Computed values

Formula & Symmetry & Functional & Remark & Highest-frequency Γ mode without LO–TO splitting [cm⁻¹] \\
\hline
In$_{2}$Ni$_{3}$Sn$_{3}$ & R$\bar{3}$m & HSE06 & without LO-TO splitting & 268 \\